Calculated properties

Formula, Symmetry, Case, Theory, Remark, Defect formation energy [eV]
Y5Rh2Pt, "Fmmm, orthorhombic", "neutral Pt-on-Rh antisite (PtRh), vs. pure elements, 32 atoms/cell", r2SCAN+rVV10, -, -0.89
Hf4SnC2As, "P-6m2, hexagonal", "neutral vacancy on the Hf sublattice (VHf) (site 1 of 2), vs. pure elements, 32 atoms/cell", PET-MAD-S 1.6 (machine-learned potential), -, 4.74
KTlCl2, "P4/mmm, tetragonal", "neutral vacancy on the Cl sublattice (VCl), vs. pure elements, 32 atoms/cell", DFT-PBEsol, -, 3.51
MgRhCoSi, "F-43m, cubic", "neutral Mg-on-Co antisite (MgCo), vs. pure elements, 32 atoms/cell", PET-OMat-S (machine-learned potential), -, 1.34
TiFe2Ir, F-43m, "neutral Fe vacancy (next to 4 Fe and 4 Ti), 32-atom cell, from the pure elements", DFT-r2SCAN, doubtful: it includes the strain energy of another functional's geometry, 1.07
ordered Cd0.2Hg0.8S0.4Se0.6, "Imm2, orthorhombic", "neutral vacancy on the Hg sublattice (VHg) (site 1 of 4), vs. pure elements, 30 atoms/cell", DFT-PBEsol, -, 2.39
Rb4HCl2Br, "P2/m, monoclinic", "neutral vacancy on the Cl sublattice (VCl) (site 1 of 2), vs. pure elements, 32 atoms/cell", WC, doubtful: it includes the strain energy of another functional's geometry, 5.09
MgCd6HgTe8, P1, "neutral Hg interstitial, 32-atom cell, from the pure elements", r2SCAN+SOC, doubtful: it includes the strain energy of another functional's geometry, 1.29
Sn3Si5C3Ge5, Pm, "neutral C-on-Ge antisite (site 2 of 5), 32-atom cell, from the pure elements", rev-vdW-DF2, doubtful: it includes the strain energy of another functional's geometry, 1.25
Ag2ZnGeTe4, "I-42m, tetragonal", "neutral vacancy on the Zn sublattice (VZn), vs. pure elements, 32 atoms/cell", r2SCAN+SOC, doubtful: it includes the strain energy of another functional's geometry, 1.46
CrZrCN, "R3m, rhombohedral", "neutral interstitial H (H_i), vs. pure elements, 28 atoms/cell", r2SCAN+rVV10, not the ground state; doubtful: it includes the strain energy of another functional's geometry, 0.78
In2Ga3Al2Sb7, Imm2, "neutral Al interstitial, 28-atom cell, from the pure elements", DFT (LDA), doubtful: it includes the strain energy of another functional's geometry, 1.86